Relaxed structures from a DFT study of interstitial H near the interface of orthorhombic HfO2(100) on amorphous SiO2

They can include metastable forms and reference structures, such as a clean host or a free molecule. Learned potentials proposed many of the starting structures, and made any amorphous part.

A periodic cell (HHf50O174Si37, charge -1), relaxed in r2SCAN:
262
Lattice="11.2608 0 0 0.0512 11.2991 0 0 0 25.829" pbc="T T T"
O 9.643 7.978 0.003
O 11.162 10.223 0.022
O 6.705 1.073 0.129
O 2.87 6.012 0.165
O 4.93 7.636 0.212
O 9.271 1.903 0.288
O 0.34 6.765 0.321
O 7.233 8.841 0.26
O 4.853 4.139 0.414
O 2.447 10.918 0.38
Hf 2.402 1.841 0.944
Hf 9.073 4.115 0.95
Hf 1.087 4.958 0.964
Hf 3.544 9.3 1.099
Hf 11.253 8.579 1.185
Hf 4.617 5.87 1.291
Hf 6.808 10.688 1.252
Hf 10.424 0.613 1.433
Hf 5.874 2.789 1.351
Hf 8.197 7.38 1.401
O 8.759 10.701 1.734
O 4.225 1.585 1.768
O 10.866 3.675 1.831
O 6.559 6.176 1.86
O 1.853 8.413 1.885
O 0.955 1.084 2.441
O 7.674 3.312 2.409
O 2.019 3.39 2.421
O 5.32 10.041 2.388
O 9.897 7.896 2.547
O 8.865 5.582 2.558
O 4.153 7.869 2.636
O 6.464 1.008 2.711
O 3.216 5.558 2.66
O 10.997 10.189 2.664
O 0.724 6.092 2.935
O 5.293 3.983 3.023
O 7.484 8.622 2.985
O 3.021 10.657 3.007
O 9.768 1.609 3.108
Hf 4.599 0.504 3.601
Hf 0.268 2.833 3.611
Hf 7.039 5.09 3.638
Hf 2.423 7.29 3.617
Hf 9.247 9.651 3.713
Hf 7.92 1.801 4.015
Hf 3.423 4.051 4.018
Hf 10.271 6.272 4.013
Hf 5.637 8.549 3.959
Hf 1.264 10.829 3.976
O 3.479 1.951 4.439
O 10.296 4.207 4.5
O 5.797 6.484 4.458
O 1.243 8.736 4.489
O 8.062 11.042 4.511
O 0.505 1.278 5.008
O 7.269 3.55 5.041
O 9.527 8.068 5.038
O 5.043 10.307 5.004
O 2.736 5.797 5.112
O 1.669 3.528 5.2
O 8.436 5.798 5.177
O 3.921 8.04 5.226
O 10.678 10.329 5.244
O 6.15 1.285 5.291
O 9.12 2.002 5.749
O 4.65 4.234 5.714
O 0.169 6.494 5.718
O 6.912 8.776 5.672
O 2.453 11.033 5.703
Hf 2.291 1.788 6.269
Hf 9.069 4.064 6.279
Hf 4.556 6.317 6.271
Hf 0.077 8.589 6.265
Hf 6.824 10.846 6.27
Hf 10.318 0.615 6.61
Hf 8.084 7.386 6.582
Hf 3.63 9.628 6.603
Hf 5.836 2.86 6.655
Hf 1.361 5.104 6.661
O 10.9 3.928 7.142
O 6.406 6.171 7.075
O 1.91 8.502 7.123
O 8.639 10.756 7.146
O 4.114 1.708 7.155
O 0.837 1.109 7.576
O 9.867 7.91 7.617
O 5.394 10.188 7.628
O 7.618 3.407 7.693
O 3.159 5.621 7.679
O 8.757 5.646 7.786
O 4.261 7.929 7.816
O 10.994 10.154 7.805
O 6.506 1.136 7.929
O 1.989 3.358 7.896
O 0.777 6.209 8.34
O 7.492 8.501 8.314
O 9.739 1.708 8.41
O 5.243 3.907 8.415
O 3.066 10.753 8.354
Hf 4.726 0.63 8.933
Hf 0.188 2.854 8.93
Hf 6.936 5.182 8.897
Hf 2.522 7.372 8.894
Hf 9.185 9.668 8.871
Hf 1.225 10.752 9.145
Hf 10.165 6.379 9.168
Hf 7.903 1.901 9.332
Hf 3.417 4.019 9.339
Hf 5.667 8.658 9.269
O 5.663 6.562 9.604
O 1.206 8.703 9.644
O 10.27 4.293 9.787
O 3.494 1.922 9.936
O 8.216 11.186 9.922
O 0.606 1.192 10.092
O 2.742 5.795 10.246
O 9.536 8.104 10.206
O 5.115 10.425 10.224
O 8.406 5.912 10.326
O 10.656 10.311 10.34
O 7.274 3.674 10.374
O 3.884 8.134 10.499
O 6.147 1.436 10.58
O 1.593 3.512 10.582
O 6.93 8.905 10.939
O 4.597 4.219 11.045
O 11.265 6.505 10.988
O 9.11 2.179 11.135
O 2.278 10.801 11.088
Hf 0.077 8.589 11.416
Hf 2.174 1.528 11.476
Hf 9.007 4.257 11.473
Hf 4.602 6.344 11.48
Hf 6.703 10.917 11.63
Hf 9.965 0.396 11.658
Hf 1.282 5.257 11.816
Hf 8.053 7.46 11.872
O 6.454 6.122 11.998
Hf 5.904 3.056 12.093
Hf 3.36 9.394 12.249
O 1.79 8.185 12.265
O 10.832 3.974 12.46
O 8.435 11.039 12.55
O 0.299 1.465 12.602
O 3.057 5.79 12.818
O 3.471 1.044 12.931
O 9.822 8.141 12.855
O 10.96 10.268 12.909
O 8.8 5.766 12.964
O 5.154 10.359 13.041
O 6.09 1.258 13.089
O 4.67 7.746 13.056
O 1.911 3.284 13.22
O 7.465 3.775 13.208
Si 0.297 2.874 13.372
O 7.249 8.235 13.537
O 4.565 3.415 13.597
Si 4.78 0.517 13.734
O 0.822 5.832 13.736
Si 10.295 9.228 13.978
Si 7.732 5.184 14.068
Si 5.924 7.567 14.146
O 2.719 9.831 14.12
Si 2.301 6.101 14.284
Si 3.167 3.5 14.353
O 6.405 6.007 14.555
O 11.017 2.703 14.84
O 0.309 8.684 14.806
Si 1.89 8.899 15.124
O 9.182 9.604 15.101
O 2.88 4.864 15.165
O 2.562 7.419 15.155
O 4.755 0.674 15.368
O 2.831 2.332 15.44
O 8.612 5.013 15.435
H 5.474 8.169 15.408
O 0.394 0.304 15.945
Si 11.038 1.773 16.157
Si 4.08 1.821 16.324
O 9.486 7.356 16.42
O 5.011 3.159 16.501
O 9.482 1.569 16.56
Si 9.2 8.946 16.592
Si 9.353 5.764 16.66
O 1.825 9.512 16.65
O 10.749 4.995 16.986
Si 0.598 10.458 17.105
O 7.462 3.095 17.247
O 0.551 2.626 17.294
O 7.779 9.162 17.401
O 10.444 9.67 17.369
Si 6.005 3.599 17.694
O 3.669 1.385 17.842
Si 8.648 2.177 17.798
Si 11.028 3.813 18.071
O 6.06 5.172 18.109
O 8.604 5.573 18.071
O 0.945 11.269 18.471
O 7.988 0.966 18.629
O 9.68 3.095 18.66
Si 7.061 8.917 18.859
O 5.546 2.768 19.005
Si 7.309 5.813 18.962
O 5.446 9.067 19.151
Si 4.247 1.857 19.3
O 0.646 4.342 19.294
O 7.286 7.383 19.267
O 1.264 6.907 19.664
Si 8.411 0.104 19.923
O 7.781 9.944 19.885
Si 0.331 10.942 19.927
O 10.044 11.294 19.972
O 4.726 0.556 20.109
O 0.509 9.362 20.093
O 3.282 2.663 20.348
Si 1.148 5.436 20.336
O 7.45 5.066 20.384
O 3.063 8.746 20.381
Si 1.534 8.235 20.558
Si 4.674 8.793 20.573
O 2.617 5.097 20.885
O 0.978 0.475 21.106
O 7.974 0.912 21.229
O 5.067 4.366 21.168
O 5.168 7.436 21.313
Si 3.557 3.906 21.391
O 0.174 5.514 21.634
Si 4.687 0.192 21.69
Si 6.567 4.628 21.659
O 5.06 9.92 21.678
O 1.086 7.92 22.087
O 7.213 3.276 22.24
O 3.256 0.455 22.328
Si 7.235 1.682 22.403
Si 1.685 0.68 22.529
O 5.743 1.077 22.532
O 6.484 5.778 22.8
Si 0.454 6.602 22.811
Si 5.444 7.024 22.861
O 3.373 3.675 22.992
O 1.387 2.155 23.127
O 4.068 6.683 23.619
O 1.237 10.895 23.637
O 10.352 6.757 23.658
O 6.154 8.222 23.716
O 8.094 1.416 23.753
O 1.609 6.182 23.843
Si 2.514 2.857 24.108
Si 2.81 6.947 24.645
O 3.313 1.737 24.931
O 2.637 8.476 25.136
Si 10.143 6.429 25.249
Si 5.857 8.676 25.224
Si 1.146 11.068 25.227
Si 7.903 1.922 25.251
O 1.879 3.581 25.47
O 10.637 4.78 25.501
O 7.409 3.421 25.605
O 5.186 10.101 25.606
O 0.586 1.237 25.745
O 8.595 5.885 25.788

A periodic cell (HHf50O174Si37, charge -1), relaxed in r2SCAN:
262
Lattice="11.2608 0 0 0.0512 11.2991 0 0 0 25.829" pbc="T T T"
O 9.635 7.973 0.008
O 11.159 10.211 0.014
O 6.69 1.075 0.122
O 2.871 6.01 0.157
O 4.939 7.622 0.21
O 9.258 1.907 0.3
O 0.338 6.764 0.319
O 7.231 8.84 0.263
O 4.843 4.137 0.407
O 2.438 10.91 0.39
Hf 2.386 1.833 0.949
Hf 9.065 4.116 0.953
Hf 1.087 4.956 0.963
Hf 3.541 9.293 1.096
Hf 11.241 8.574 1.189
Hf 6.793 10.689 1.246
Hf 5.859 2.788 1.346
Hf 4.607 5.863 1.295
Hf 10.412 0.604 1.428
Hf 8.184 7.376 1.404
O 8.743 10.695 1.729
O 4.209 1.589 1.777
O 10.856 3.676 1.83
O 6.547 6.172 1.869
O 1.848 8.407 1.873
O 0.937 1.078 2.439
O 7.655 3.313 2.412
O 2 3.381 2.421
O 5.309 10.039 2.392
O 9.88 7.893 2.55
O 3.182 5.55 2.644
O 8.847 5.578 2.565
O 4.147 7.855 2.63
O 6.452 1.004 2.693
O 10.982 10.184 2.656
O 0.699 6.091 2.933
O 5.271 3.993 3.018
O 7.467 8.611 2.991
O 3.01 10.65 3.011
O 9.749 1.604 3.102
Hf 4.59 0.506 3.603
Hf 0.243 2.828 3.609
Hf 7.022 5.087 3.641
Hf 2.407 7.287 3.61
Hf 9.228 9.649 3.709
Hf 7.897 1.801 4.003
Hf 3.396 4.043 4.009
Hf 10.25 6.267 4.014
Hf 5.62 8.544 3.961
Hf 1.252 10.821 3.97
O 3.449 1.943 4.436
O 10.266 4.2 4.501
O 5.786 6.478 4.477
O 1.212 8.729 4.471
O 8.033 11.04 4.503
O 0.482 1.269 5.005
O 7.238 3.545 5.047
O 9.498 8.063 5.037
O 5.024 10.302 5.016
O 2.71 5.787 5.098
O 6.1 1.29 5.245
O 1.643 3.519 5.195
O 8.409 5.789 5.2
O 3.891 8.032 5.206
O 10.652 10.324 5.226
O 9.083 1.999 5.735
O 4.619 4.223 5.71
O 0.148 6.492 5.709
O 6.881 8.766 5.681
O 2.438 11.019 5.699
Hf 0.044 8.587 6.246
Hf 2.268 1.773 6.263
Hf 9.035 4.053 6.284
Hf 4.524 6.31 6.261
Hf 6.798 10.858 6.259
Hf 10.287 0.611 6.6
Hf 5.806 2.849 6.646
Hf 1.325 5.09 6.645
Hf 8.046 7.385 6.596
Hf 3.625 9.616 6.603
O 10.861 3.93 7.13
O 6.355 6.173 7.135
O 1.899 8.48 7.083
O 8.618 10.73 7.124
O 4.091 1.707 7.163
O 0.812 1.097 7.566
O 9.84 7.901 7.605
O 7.575 3.417 7.718
O 3.114 5.607 7.665
O 5.392 10.171 7.662
O 6.503 1.121 7.829
O 8.715 5.642 7.823
O 4.281 7.884 7.787
O 10.974 10.148 7.778
O 1.932 3.346 7.887
O 0.718 6.2 8.319
O 7.471 8.479 8.33
O 3.042 10.711 8.328
O 9.697 1.723 8.356
O 5.204 3.924 8.424
Hf 2.47 7.376 8.822
Hf 4.728 0.593 8.924
Hf 0.126 2.847 8.917
Hf 6.903 5.174 8.912
Hf 9.172 9.669 8.855
Hf 1.204 10.765 9.124
Hf 10.141 6.394 9.166
Hf 7.838 1.912 9.328
Hf 3.366 3.956 9.326
Hf 5.642 8.637 9.312
O 1.15 8.695 9.593
O 10.234 4.33 9.779
O 5.741 6.561 9.845
O 3.427 1.883 9.873
O 8.289 11.213 9.91
O 0.535 1.193 10.068
O 2.641 5.774 10.228
O 9.549 8.124 10.197
O 3.76 8.122 10.321
O 5.005 10.349 10.291
O 10.657 10.306 10.318
O 6.129 1.293 10.359
O 8.317 5.958 10.396
O 7.188 3.699 10.454
O 1.535 3.492 10.592
O 6.993 8.962 10.93
O 9.114 2.199 11.038
O 11.235 6.534 10.995
O 2.239 10.82 11.04
O 4.475 4.183 11.052
Hf 2.13 1.52 11.446
Hf 8.976 4.24 11.448
Hf 4.33 6.361 11.403
Hf 0.139 8.627 11.397
Hf 9.919 0.408 11.592
Hf 6.676 10.981 11.581
Hf 1.188 5.239 11.829
Hf 8.199 7.55 11.862
O 1.837 8.246 12.228
Hf 3.463 9.431 12.2
Hf 5.826 3.504 12.399
O 10.775 3.978 12.475
O 8.391 11.094 12.544
O 0.252 1.48 12.569
O 5.862 5.68 12.631
O 4.68 7.846 12.709
O 3.402 1.136 12.932
O 6 1.516 12.949
O 2.936 5.804 12.86
O 8.796 5.804 12.884
O 9.831 8.211 12.856
O 10.943 10.331 12.874
O 5.197 10.525 13.032
O 1.825 3.328 13.276
O 7.739 3.706 13.308
Si 0.233 2.86 13.373
O 7.112 7.921 13.445
Si 4.777 0.695 13.669
O 0.682 5.935 13.71
O 4.438 3.532 13.806
Si 5.929 6.891 13.882
Si 10.305 9.32 13.97
O 2.781 9.875 14.066
Si 8.126 5.068 14.192
Si 2.149 6.161 14.302
Si 2.992 3.563 14.473
O 10.965 2.699 14.843
O 6.876 5.813 14.849
O 0.329 8.8 14.78
H 4.96 7.133 14.952
O 2.505 7.479 15.126
Si 1.921 8.989 15.077
O 9.163 9.611 15.085
O 2.631 4.925 15.244
O 4.78 0.832 15.31
O 9.201 4.932 15.398
O 2.748 2.369 15.54
O 0.388 0.351 15.939
Si 11.011 1.805 16.177
Si 4.072 1.89 16.336
O 9.6 7.395 16.437
O 4.96 3.252 16.544
O 9.466 1.586 16.602
Si 9.236 8.97 16.588
O 1.87 9.592 16.607
Si 9.561 5.809 16.715
Si 0.63 10.504 17.088
O 7.45 3.14 17.228
O 0.532 2.663 17.301
O 10.941 5.164 17.273
O 10.473 9.72 17.344
O 7.812 9.159 17.395
Si 5.999 3.652 17.708
O 3.711 1.393 17.848
Si 8.638 2.239 17.819
O 8.573 5.579 17.959
Si 11.09 3.824 18.177
O 6.052 5.214 18.154
O 0.986 11.297 18.462
O 7.989 1.04 18.678
O 9.675 3.164 18.671
Si 7.349 5.832 18.942
Si 7.095 8.917 18.856
O 5.581 2.784 19.011
O 5.475 9.024 19.14
Si 4.288 1.865 19.305
O 7.379 7.397 19.284
O 0.728 4.187 19.448
O 1.271 6.835 19.677
Si 8.442 0.122 19.922
O 7.782 9.978 19.866
Si 0.363 10.919 19.904
O 10.074 11.268 19.923
O 0.554 9.332 20.013
O 4.76 0.551 20.096
O 3.33 2.667 20.365
O 7.508 5.068 20.36
Si 1.189 5.382 20.4
O 3.084 8.682 20.366
Si 1.544 8.192 20.529
Si 4.694 8.758 20.56
O 2.667 5.105 20.959
O 0.995 0.426 21.111
O 5.117 4.365 21.178
O 8.06 0.889 21.267
O 5.203 7.414 21.311
Si 3.612 3.899 21.42
Si 6.627 4.629 21.641
Si 4.714 0.176 21.674
O 0.192 5.491 21.674
O 5.067 9.9 21.655
O 1.06 7.928 22.059
O 7.264 3.267 22.212
O 3.286 0.444 22.319
Si 7.273 1.674 22.398
Si 1.713 0.662 22.525
O 5.782 1.061 22.505
O 6.539 5.775 22.789
Si 0.455 6.615 22.817
Si 5.478 7.005 22.86
O 3.43 3.647 23.017
O 1.42 2.144 23.112
O 4.1 6.659 23.619
O 1.262 10.886 23.64
O 10.355 6.767 23.664
O 6.168 8.214 23.716
O 8.104 1.419 23.765
O 1.625 6.211 23.835
Si 2.535 2.842 24.113
Si 2.838 6.947 24.637
O 3.314 1.717 24.947
O 2.67 8.477 25.124
Si 5.859 8.666 25.222
Si 1.145 11.06 25.227
Si 7.894 1.925 25.257
Si 10.14 6.428 25.253
O 1.881 3.572 25.466
O 10.631 4.779 25.502
O 7.399 3.424 25.608
O 5.185 10.091 25.604
O 0.576 1.228 25.741
O 8.589 5.883 25.792

A periodic cell (HHf50O174Si37, charge -1), relaxed in r2SCAN:
262
Lattice="11.2608 0 0 0.0512 11.2991 0 0 0 25.829" pbc="T T T"
O 9.638 7.966 0.002
O 11.154 10.213 0.026
O 6.693 1.068 0.128
O 2.865 6.009 0.146
O 4.924 7.634 0.217
O 9.262 1.89 0.284
O 0.339 6.758 0.313
O 7.229 8.837 0.27
O 4.847 4.136 0.404
O 2.437 10.913 0.385
Hf 2.392 1.831 0.949
Hf 9.067 4.106 0.947
Hf 1.086 4.953 0.966
Hf 3.538 9.299 1.108
Hf 11.246 8.568 1.187
Hf 5.863 2.784 1.343
Hf 4.606 5.864 1.286
Hf 6.801 10.686 1.255
Hf 10.416 0.602 1.434
Hf 8.189 7.369 1.401
O 8.752 10.692 1.734
O 4.215 1.581 1.774
O 10.859 3.671 1.832
O 6.548 6.168 1.857
O 1.847 8.403 1.884
O 0.945 1.074 2.446
O 7.662 3.304 2.4
O 2.006 3.378 2.424
O 5.315 10.034 2.395
O 9.889 7.885 2.548
O 3.191 5.548 2.642
O 8.853 5.572 2.562
O 4.145 7.859 2.644
O 6.457 1.003 2.7
O 10.991 10.178 2.666
O 0.709 6.088 2.936
O 5.278 3.982 3.015
O 7.478 8.605 2.99
O 3.014 10.648 3.011
O 9.761 1.605 3.105
Hf 4.597 0.499 3.605
Hf 0.257 2.825 3.612
Hf 7.026 5.082 3.635
Hf 2.412 7.281 3.618
Hf 9.239 9.64 3.715
Hf 7.911 1.791 4.004
Hf 3.407 4.043 4.01
Hf 10.258 6.261 4.017
Hf 5.631 8.537 3.964
Hf 1.258 10.821 3.98
O 3.461 1.943 4.436
O 10.285 4.196 4.505
O 5.788 6.471 4.462
O 1.238 8.728 4.491
O 8.048 11.033 4.497
O 0.495 1.271 5.016
O 7.257 3.536 5.029
O 9.52 8.056 5.04
O 5.032 10.295 5.006
O 2.722 5.787 5.104
O 1.656 3.522 5.204
O 8.422 5.784 5.19
O 3.917 8.026 5.239
O 10.671 10.321 5.241
O 6.126 1.273 5.256
O 9.107 1.99 5.746
O 4.636 4.226 5.704
O 0.158 6.485 5.719
O 6.907 8.762 5.672
O 2.442 11.02 5.714
Hf 2.288 1.781 6.273
Hf 9.052 4.049 6.283
Hf 4.54 6.3 6.273
Hf 0.069 8.581 6.263
Hf 6.811 10.84 6.261
Hf 10.312 0.611 6.61
Hf 5.821 2.839 6.631
Hf 8.07 7.376 6.587
Hf 3.624 9.616 6.614
Hf 1.345 5.095 6.662
O 4.11 1.688 7.142
O 6.382 6.18 7.096
O 1.901 8.471 7.122
O 8.647 10.726 7.11
O 10.876 3.932 7.159
O 0.832 1.109 7.59
O 9.862 7.899 7.619
O 5.393 10.161 7.62
O 7.593 3.393 7.672
O 3.135 5.612 7.677
O 8.733 5.632 7.813
O 4.244 7.904 7.843
O 11.014 10.153 7.802
O 6.505 1.116 7.866
O 1.963 3.36 7.896
O 0.748 6.216 8.349
O 7.492 8.474 8.319
O 9.728 1.699 8.418
O 5.228 3.897 8.389
O 3.06 10.723 8.362
Hf 9.182 9.675 8.846
Hf 4.752 0.599 8.937
Hf 0.167 2.849 8.941
Hf 6.91 5.147 8.902
Hf 2.495 7.374 8.891
Hf 1.23 10.792 9.146
Hf 10.142 6.372 9.173
Hf 7.849 1.882 9.328
Hf 3.423 3.997 9.324
Hf 5.668 8.588 9.284
O 5.623 6.478 9.685
O 1.25 8.75 9.669
O 3.45 1.922 9.834
O 10.256 4.305 9.829
O 8.149 11.148 9.823
O 0.622 1.208 10.121
O 2.697 5.776 10.243
O 9.543 8.126 10.209
O 5.122 10.344 10.201
O 7.288 3.654 10.331
O 10.673 10.332 10.318
O 8.356 5.931 10.386
O 6.086 1.375 10.48
O 1.584 3.51 10.592
O 3.859 8.09 10.551
O 6.924 8.805 10.928
O 11.26 6.559 10.975
O 9.083 2.125 11.15
O 4.584 4.202 11.057
O 2.376 10.891 11.176
Hf 0.124 8.633 11.425
Hf 2.262 1.606 11.476
Hf 8.929 4.201 11.475
Hf 4.419 6.292 11.477
Hf 6.738 10.877 11.543
Hf 10.037 0.393 11.66
Hf 1.175 5.246 11.816
Hf 8.213 7.525 11.836
O 6.339 6.331 12.172
O 1.786 8.283 12.322
Hf 3.404 9.453 12.322
Hf 5.668 2.959 12.413
O 8.56 10.749 12.359
O 10.785 3.94 12.458
O 0.388 1.46 12.626
O 3.943 1.493 12.671
O 2.86 5.917 12.818
O 9.888 8.148 12.882
O 11.025 10.295 12.922
O 6.536 1.069 12.968
O 8.743 5.754 12.959
O 5.091 10.526 13.018
O 1.901 3.352 13.235
O 4.6 7.739 13.185
O 7.378 3.789 13.269
Si 0.306 2.876 13.369
O 7.274 8.265 13.522
O 4.46 4.05 13.625
Si 6.086 7.219 13.571
O 0.638 5.917 13.711
Si 5.083 0.747 13.765
Si 10.296 9.289 13.982
Si 7.786 5.139 14.144
O 2.686 9.938 14.147
H 5.386 2.262 14.196
Si 2.097 6.208 14.297
Si 3.117 3.696 14.399
O 6.498 6.042 14.652
O 11.004 2.73 14.829
O 0.277 8.783 14.874
O 9.148 9.634 15.081
O 2.597 4.967 15.231
O 2.474 7.505 15.156
Si 1.863 9.008 15.155
O 4.764 0.551 15.412
O 2.963 2.392 15.351
O 8.7 4.978 15.472
O 0.391 0.338 15.924
Si 11.056 1.812 16.148
Si 4.152 1.805 16.284
O 9.475 7.378 16.42
O 5.095 3.137 16.5
O 9.51 1.611 16.569
Si 9.171 8.972 16.573
Si 9.396 5.789 16.695
O 1.807 9.587 16.698
O 10.806 5.061 17.041
Si 0.549 10.512 17.113
O 0.606 2.678 17.248
O 7.515 3.106 17.327
O 7.743 9.17 17.376
O 10.394 9.719 17.361
Si 6.039 3.578 17.73
O 3.66 1.428 17.805
Si 8.717 2.193 17.84
Si 11.103 3.841 18.077
O 6.074 5.154 18.139
O 8.622 5.578 18.087
O 0.768 0.079 18.465
O 8.101 0.949 18.649
O 9.767 3.108 18.682
Si 7.046 8.917 18.841
O 5.558 2.732 19.021
Si 7.323 5.814 18.975
O 5.434 9.059 19.143
O 7.287 7.387 19.249
Si 4.224 1.857 19.282
O 0.742 4.329 19.3
O 1.319 6.902 19.663
O 7.761 9.937 19.872
Si 0.329 10.948 19.942
Si 8.423 0.076 19.96
O 0.598 9.373 19.986
O 4.651 0.534 20.088
O 10.038 11.199 20.147
O 3.287 2.68 20.346
Si 1.198 5.439 20.347
O 7.474 5.088 20.406
O 3.095 8.739 20.442
Si 1.559 8.239 20.548
Si 4.705 8.797 20.588
O 2.658 5.117 20.93
O 1.019 0.468 21.101
O 7.926 0.91 21.224
O 5.099 4.348 21.18
O 5.215 7.443 21.321
Si 3.584 3.904 21.406
O 0.19 5.522 21.618
Si 4.679 0.197 21.677
Si 6.593 4.635 21.678
O 5.117 9.938 21.671
O 1.022 7.958 22.057
O 7.255 3.291 22.257
O 3.262 0.411 22.361
Si 7.218 1.695 22.403
Si 1.694 0.667 22.54
O 5.706 1.139 22.497
O 6.494 5.777 22.824
Si 0.439 6.621 22.794
Si 5.46 7.028 22.872
O 3.397 3.661 23.005
O 1.405 2.147 23.129
O 4.073 6.697 23.614
O 1.219 10.889 23.641
O 10.341 6.744 23.651
O 6.164 8.227 23.728
O 8.066 1.392 23.752
O 1.609 6.222 23.814
Si 2.527 2.849 24.115
Si 2.811 6.959 24.636
O 3.318 1.729 24.945
O 2.639 8.484 25.138
Si 7.893 1.911 25.248
Si 10.14 6.419 25.246
Si 5.854 8.675 25.234
Si 1.137 11.059 25.231
O 1.879 3.574 25.473
O 10.635 4.772 25.5
O 7.405 3.413 25.597
O 5.182 10.099 25.615
O 0.578 1.229 25.749
O 8.592 5.874 25.789
